Calculated properties

According to r2SCAN, HfCuGa5 [P4/mmm] has a bandwidth of hyperbolic dispersion of 0.00 eV and an absorptive part ε2 of the interband dielectric function averaged from 800 to 2500 nm of 53. At the r2SCAN level, Ca2Pt4Ga3Ge [P-4m2] shows a bandwidth of hyperbolic dispersion of 0.00 eV and an absorptive part ε2 of the interband dielectric function averaged from 800 to 2500 nm of 50. According to r2SCAN, La2Mg3Cu2 [C2/m] has a bandwidth of hyperbolic dispersion of 0.00 eV and an absorptive part ε2 of the interband dielectric function averaged from 800 to 2500 nm of 46. According to r2SCAN, ScZrPt2Zn2 [P-3m1] has a bandwidth of hyperbolic dispersion of 0.00 eV and an absorptive part ε2 of the interband dielectric function averaged from 800 to 2500 nm of 42. At the r2SCAN level, Ba2Sr2Ga3 [C2/m] shows a bandwidth of hyperbolic dispersion of 0.00 eV and an absorptive part ε2 of the interband dielectric function averaged from 800 to 2500 nm of 30. According to r2SCAN, SrZn2 [P6/mmm] has a bandwidth of hyperbolic dispersion of 0.00 eV and an absorptive part ε2 of the interband dielectric function averaged from 800 to 2500 nm of 17. According to r2SCAN, CaRuPF [P4/nmm] has a bandwidth of hyperbolic dispersion of 0.42 eV and an absorptive part ε2 of the interband dielectric function averaged from 800 to 2500 nm of 2.9. At the r2SCAN level, Y2Ru3Pt [R-3m] shows a bandwidth of hyperbolic dispersion of 0.00 eV and an absorptive part ε2 of the interband dielectric function averaged from 800 to 2500 nm of 61.